Simulation summary

tetragonal LiAuPd₆ (space group P4/mmm)
functional: r²SCAN+SOC
average volume per atom: 14.9 A^3/atom